We ran Stillinger-Weber (force field) on Hg2STe (I-42d) and found that its atomic volume is 29.1 Å^3/atom.
We ran DFT (r2SCAN) on orthorhombic Ta2Al (No. 69) (fixed Mo2Al cell) and found that its electrical resistivity at 300 K is 18.8 uOhm cm. When unstrained Ta2Al (P42/mnm) is measured, the resistivity is 462 μΩ cm.
When ZrGe (Pnma) is calculated with BLYP, the density of states within about 0.2 eV of the Fermi energy is 0.266 states/eV per atom.
We ran PET-OMat-S (machine-learned potential) on Ga3BP3As (Amm2) and found that its compression modulus is 84 GPa.
We ran SevenNet-l3i5 (machine-learned potential) on hexagonal Ag5Si (No. 189) and found that its atomic volume is 17.5 Å^3/atom.
We ran DFT-PBEsol on CaPbF6 (Fm-3m) (at 6 GPa) (remark: without LO-TO splitting) and found that its highest Γ-point phonon frequency is 638 cm-1.
We ran BEEF-vdW on Co2PtNiAl2 (P4mm) (remark: without LO-TO splitting) and found that its highest Γ-point phonon frequency is 361 cm-1.
When MoGeO2 (R-3m) (-2% uniaxial strain along [11-20]) is calculated with DFT-PBEsol, the average v_F is 6.170 10⁵ m/s, the E_strain is 3.076 meV/atom and the axial stress under uniaxial loading (tensile positive) is -4.737 GPa.
We ran rVV10 on rhombohedral CaBi2S4 (No. 166) and found that its atomic volume is 26.0 Å^3/atom.
We ran r2SCAN+D3(BJ) on Cu2SnGeO6 (Pmm2) (remark: not the ground state) and found that its ρ is 5.793 g/cc, its avg. NN distance r_NN is 1.878 Å, its a is 3.039 Å, its mean nearest-neighbour (NN) distance of germanium for a coordination number of 4 is 1.771 Å and its mean nearest-neighbour (NN) distance of tin for a coordination number of 4 is 1.954 Å.
We ran OFR2 on cubic Mn8CN (No. 225) and found that its ΔE_f is 0.02 eV atom⁻¹.
We ran rigid-ion Morse (force field) on cubic strontium titanate (No. 221) (+2.25% [110]/[001] shear strain) and found that its E_strain is 2.401 meV/atom and its shearing stress (τ) is 2.833 GPa.
We ran DFT-PBEsol on monoclinic ordered Ba2Si0.5Ge0.5S2Se2 (No. 6) and found that its atomic volume is 27.9 Å^3/atom.
When rhombohedral copper metasilicate (No. 148) is calculated with DFT-PBEsol, the wavenumber of the lowest-lying optical phonon at the Brillouin zone centre (negative if imaginary) is 161.1 cm-1.
We ran N12 on W2Co (I4/mcm) and found that its wavenumber of the lowest-lying optical phonon at the Brillouin zone centre (negative if imaginary) is 66.26 cm-1.
We ran DFT (r2SCAN) on orthorhombic ordered AlAs0.6Sb0.4 (No. 44) and found that its ΔE_f is -0.46 eV atom⁻¹.
When tetragonal Ni2CuGa (No. 123) is calculated with HSE12s, the calculated electronic band gap is 0.00 eV.
When MgTlO6I (P312) is calculated with DFT (r2SCAN), the calculated electronic band gap is 0.89 eV.
When tetragonal GaAl2BN4 (No. 82) is calculated with DFT-PBEsol, the average electron effective mass is 0.47 mₑ.
We ran hybrid DFT (HSE06) on tetragonal YGaAl2N4 (No. 111) and found that its calculated electronic band gap is 3.08 eV.
We ran HSE12s on monoclinic NbVSe5 (No. 5) and found that its atomic volume is 22.4 Å^3/atom.
When monoclinic Ca3Sn2PbSe6 (No. 12) is calculated with MS-PBEl, the atomic volume is 27.7 Å^3/atom.
When Pd3In (Pm-3m) is calculated with PBEsol+SOC, the density of states within about 0.2 eV of the Fermi energy is 0.825 states/eV per atom and the average v_F is 3.419 10⁵ m/s.
We ran hybrid DFT (HSE06) on rhombohedral CsNa2As (No. 160) (fixed CsNa2P cell) and found that its calculated direct gap E_g,dir is 0.536 eV.